First-principles data

The reaction HfCl4 → HfCl3* + Cl* at a full inhibitor layer of 1,3-dimethylimidazol-2-ylidene (bound by IMe + H* → C5H9N2*; 0.8 per nm²) on amorphous HfO2 with 6.7 OH per nm² (1.19 nm² cell) was studied in rev-vdW-DF2//r2SCAN+rVV10 (remark: not checked against measurements; in the adsorbed product the ligand only bridges to the surface; one patch of a glass that a learned potential made), where its reaction energy (from the separated reactants to the adsorbed products) equals -2.52 eV.
Within transition-state theory on rev-vdW-DF2//r2SCAN+rVV10, the reaction Mn(iPr-amd)2 → Mn(iPr-amd)* + iPr-amd* (Mn(iPr-amd)2 = bis(N,N'-diisopropylacetamidinato)manganese) at a full inhibitor layer of aniline (bound by aniline → C6H6N* + ½ H2; 4.5 per nm²) on clean TiN(100) surface (10 Pa gas pressure, 1.78 nm² cell) (remark: not checked against measurements; a structure isn't fully relaxed; a surface atom is drawn up, over an unknown barrier; from a constrained structure, not a true saddle; with estimated vibrations) is found to have a log10 of the rate constant of the reaction from the adsorbed state in s⁻¹ (250 °C) of -61.9.
The reaction MoH2(C5H5)* + H2 → MoH3(C5H5)* + H* (with that H on an atom that held the fragment) on methylated amorphous SiO2 (a model of SiOCH), with 2.8 Si-CH3 and 1.4 OH per nm², carrying the product of O-H* + MoCp2H2 → O-MoH2(C5H5)* + CpH (10 Pa gas pressure, 1.45 nm² cell) was studied in transition-state theory on optB88-vdW//r2SCAN+rVV10 (remark: not checked against measurements; one patch of a glass that a learned potential made; the product can fall back, so it assumes a further step that takes 1 s; the slab may have a lower form; with estimated vibrations), where its log10 of the net rate per site in s⁻¹, ignoring competing reactions (150 °C) equals -26.1, its log10 of the net rate per site in s⁻¹, ignoring competing reactions (250 °C) equals -23.3, its log10 of the net rate per site in s⁻¹, ignoring competing reactions (350 °C) equals -21.4 and its log10 of the net rate per site in s⁻¹, ignoring competing reactions (450 °C) equals -20.0.